compound  system  method  remark  mean energy of the Ti d level in the valence band (above the valence band edge) [eV]  bottom of the Ti d level in the valence band (above the valence band edge) [eV]  top of the Ti d level in the valence band (above the valence band edge) [eV]  filling of the Ti d level in the valence band [%]  share on Ti of the Ti d level in the valence band [%]
Si (Fd-3m) with Ti on 1.56% of the Si sites (7.7×10²⁰ cm⁻³)  periodic array of neutral dopants, at the undoped r2SCAN lattice, no spin-orbit coupling  r²SCAN  not checked against measurements  -0.53  -0.93  -0.29  100  30